DFT (r2SCAN) gives chi-Co3W ((10-10) in-plane biaxial strain of +0.8%) a density of states within about 0.2 eV of the Fermi energy of 0.556 states/eV per atom, a near-E_F spin polarization of 15.51 % and a maximum spin magnetic moment on a single atom of 0.841 μB.

PBEsol+SOC gives Pd5Co in #155 ((0001) in-plane biaxial strain of -3%) a density of states within about 0.2 eV of the Fermi energy of 1.311 states/eV per atom, a maximum spin magnetic moment on a single atom of 2.125 μB and a largest magnitude of the atomic orbital moment μ_L of 0.107 μB.

DFT (PBEsol) gives ordered Pd4Te0.5Se0.5 in #5 ((001) in-plane biaxial strain of -1%) a density of states within about 0.2 eV of the Fermi energy of 0.683 states/eV per atom, an energy difference ΔE with respect to the unstrained lattice of 1.213 meV per atom and an average in-plane stress (tensile positive) of -1.239 GPa.

LAK gives Pd8Zr in #139 a density of states within about 0.2 eV of the Fermi energy of 0.803 states/eV per atom.